{"compound": "atomic I adsorbed on clean Cu(111)", "system": "surface coverage 1.14 /nm²", "method": "rev-vdW-DF2", "d_min(I_ads-Cu_surf) [Å]": 2.68}
{"compound": "HfI4 on an initially clean (111) surface of Cu2O", "system": "intact molecule, surface coverage 0.81 nm^-2", "method": "r2SCAN+rVV10", "remark": "partly dissociated, with a bond stretched by over 18%; the surface is metastable, as it has a lower form; at best metastable, as a reacted form is lower in r2SCAN+rVV10; a bond of the surface opens", "d_min(I_ads-Cu_surf) [Å]": 2.43, "d_min(Hf_ads-O_surf) [Å]": 1.94, "largest change in Hf–I bond distance upon adsorption [Å]": 0.618}